DFT results

1. YAG (YAG), yttrium-site magnesium (Mg(Y)): DD-RSH-CAM trap level Et − Ev (2+/3+) 1.27 eV, trap depth Ec − Et (2+/3+) 6.88 eV, trap level Et − Ev (+/2+) 1.52 eV, trap depth Ec − Et (+/2+) 6.63 eV, trap level Et − Ev (0/+) 1.87 eV, trap depth Ec − Et (0/+) 6.27 eV
2. Li8PbO6 (R-3), N on O's site: HSE (remark: further charges may be stable) trap level Et − Ev (+/3+) 1.07 eV, trap depth Ec − Et (+/3+) 3.02 eV, trap level Et − Ev (0/+) 1.23 eV, trap depth Ec − Et (0/+) 2.85 eV, trap level Et − Ev (−/0) 2.42 eV, trap depth Ec − Et (−/0) 1.66 eV
3. cadmium tin fluoride (CdSnF6) (R-3), cadmium vacancy (V(Cd)): r2SCAN with HSE06 band edges (remark: further charges may be stable) trap level Et − Ev (2−/−) 3.56 eV, trap depth Ec − Et (2−/−) 2.69 eV
4. LiInSe2 (Pna21), Sn on In's site: DD-RSH-CAM trap level Et − Ev (0/+) 2.50 eV, trap depth Ec − Et (0/+) 0.80 eV, trap level Et − Ev (−/0) 2.55 eV, trap depth Ec − Et (−/0) 0.76 eV